cubic GaRuMnMg (space group F-43m) by r2SCAN+SOC => orbital magnetic moment of manganese with spins along [1 −1 1] 0.023 Bohr magnetons, orbital magnetic moment of ruthenium with spins along [1 −1 1] -0.006 Bohr magnetons, orbital magnetic moment of gallium with spins along [1 −1 1] -0.002 Bohr magnetons, orbital magnetic moment of manganese with spins along [110] 0.025 Bohr magnetons, orbital magnetic moment of gallium with spins along [110] 0.001 Bohr magnetons
hexagonal Ir3Lu5 (space group P6_3/mcm) by r²SCAN => electric field gradient V_zz at Ir -9.80 ×10²¹ V/m², EFG asymmetry parameter η at the Ir site 0.59, absolute value of eQV_zz/h at the iridium nucleus 193 MHz, highest Ir NQR frequency 102 MHz
WMo2Te6 (space group P3m1) by HSE06+SOC => intrinsic Seebeck coefficient at 900 K 10 uV/K
CoPtSn4 (space group P4/mmm) by r²SCAN => electric field gradient V_zz at Pt 1.25 ×10²¹ V/m², EFG asymmetry parameter η at the Pt site 0.00